Calculated properties

## Ti2CuAl3 (#194), shear strain of +1.2% between the [11-20] and [0001] directions
HSE results
calculated band gap: 0.00 eV

## Hf3RuC2N2 (#166), fixed Hf3TaC2N2 cell
GGA-PBEsol results
calculated band gap: 0.00 eV

## VRh3 (Pm-3m), +1.6% biaxial strain in the (111) plane
HSE results
calculated band gap: 0.00 eV

## LiCoC2O6 (#148)
PBEsol+SOC results
calculated band gap: 1.28 eV

## Cs2Mg2Zn6As3P3 (#5), C2 ordering, 73% unlike pairs
HSE results
calculated band gap: 1.18 eV

## marcasite iron(II) disulfide
HSE results
calculated band gap: 2.23 eV

## In3Ga2As5 (C2)
HSE results
calculated band gap: 0.69 eV

## Hf2Zr2S7Se (P3m1), +2% uniaxial strain along [0001], other dimensions held
HSE06+D3 results
calculated band gap: 1.16 eV